{"compound": "GaKH2", "space_group": "Cmcm, orthorhombic", "method": "HSE06", "theoretical electronic band gap [eV]": 1.80}
{"compound": "La2NiAlO6", "space_group": "C2/m", "method": "HSE06", "theoretical electronic band gap [eV]": 2.01}
{"compound": "Ca3Sr2Ba4", "space_group": "P-1, triclinic", "method": "r²SCAN", "theoretical electronic band gap [eV]": 0.00}
{"compound": "AlPb2TlF8", "space_group": "P-1, triclinic", "method": "r²SCAN", "theoretical electronic band gap [eV]": 4.60}
{"compound": "Ba4As2Cl", "space_group": "R-3m, rhombohedral", "method": "r2SCAN+rVV10", "theoretical electronic band gap [eV]": 0.00}
{"compound": "MoI3", "space_group": "P63/mcm, hexagonal", "method": "HSE06", "theoretical electronic band gap [eV]": 2.58}
{"compound": "RbAcVS4", "space_group": "P21/m", "method": "HSE06", "theoretical electronic band gap [eV]": 1.89}
{"compound": "ReFr2Br6", "space_group": "Fm-3m, cubic", "method": "HSE06", "theoretical electronic band gap [eV]": 2.76}
{"compound": "AcLuS3", "space_group": "Cmcm, orthorhombic", "method": "HSE06", "theoretical electronic band gap [eV]": 1.75}
{"compound": "PdSr2O3", "space_group": "Immm, orthorhombic", "method": "GW (G₀W₀@r2SCAN)", "theoretical electronic band gap [eV]": 2.17}
{"compound": "Li2CuH3", "space_group": "C2/c", "method": "HSE06", "theoretical electronic band gap [eV]": 2.77}
{"compound": "MoTiMgO6", "space_group": "P42nm, tetragonal", "method": "HSE06", "theoretical electronic band gap [eV]": 2.60}
{"compound": "MnTaO4", "space_group": "C2/m", "method": "r2SCAN+U", "theoretical electronic band gap [eV]": 1.42}
{"compound": "Sn3MgBa2", "space_group": "Cm, monoclinic", "method": "r²SCAN", "theoretical electronic band gap [eV]": 0.00}
{"compound": "GaCd3BiO6", "space_group": "R3m, rhombohedral", "method": "HSE06", "theoretical electronic band gap [eV]": 1.15}
{"compound": "BeLi2Cl4", "space_group": "I-42m, tetragonal", "method": "r²SCAN", "theoretical electronic band gap [eV]": 6.93}
{"compound": "Tb2CaTe4", "space_group": "P2/m, monoclinic", "method": "HSE06", "remark": "4f levels left out", "theoretical electronic band gap [eV]": 1.14}
{"compound": "CuRhFe2", "space_group": "I4/mmm, tetragonal", "method": "HSE06", "theoretical electronic band gap [eV]": 0.00}
{"compound": "HfMgLi2S4", "space_group": "I-4m2, tetragonal", "method": "HSE06", "theoretical electronic band gap [eV]": 1.76}
{"compound": "Mg3Pd4Al7", "space_group": "C2/m", "method": "r²SCAN", "theoretical electronic band gap [eV]": 0.00}
{"compound": "K2LaNb6Cl18", "space_group": "R-3", "method": "HSE06", "theoretical electronic band gap [eV]": 0.89}
{"compound": "ZnZr8C4", "space_group": "I4/m, tetragonal", "method": "r²SCAN", "theoretical electronic band gap [eV]": 0.00}
{"compound": "ordered Mg0.5Hg0.5Te", "space_group": "P-4m2, tetragonal", "method": "HSE06", "theoretical electronic band gap [eV]": 1.41}
{"compound": "In2YK3O6", "space_group": "C2/m, monoclinic", "method": "HSE06", "theoretical electronic band gap [eV]": 4.07}